First-principles data

compound & space group & system & functional & remark & surface energy [J/m2] \\
\hline
alpha-Po & - & (110) facet, 11.7 Å thick & r²SCAN+SOC & doubtful: it includes the strain energy of another functional's geometry & 0.23 \\
AgZnInSe$_3$ & Cm, monoclinic & (010) facet, 8.3 Å thick & r2SCAN & - & 0.33 \\
Zr3Ir2AuAl3 & P-62m & (10-10) surface, 18.9 Å film & r²SCAN+SOC & doubtful: it includes the strain energy of another functional's geometry & 2.22 \\
CsTlO$_2$ & R$\bar{3}$m, rhombohedral & (11$\bar{2}$0) facet, 5.3 Å thick & revTPSS & doubtful: it includes the strain energy of another functional's geometry & 0.28 \\
MoPd$_3$ & R$\bar{3}$m, rhombohedral & (11$\bar{2}$0) facet, 4.1 Å thick & PBEsol & - & 2.17 \\
InAl$_3$As$_3$Sb & Cm, monoclinic & (010) facet, 8.3 Å thick & HISS & doubtful: it includes the strain energy of another functional's geometry & 0.72 \\
AgAl$_4$ & I4/mmm, tetragonal & (101) facet, 8.5 Å thick & EAM (force field) & - & 1.07 \\
BaPt2CuGa4 & R-3m & (10-10) surface, 3.7 Å film & r²SCAN+SOC & doubtful: it includes the strain energy of another functional's geometry & 0.99 \\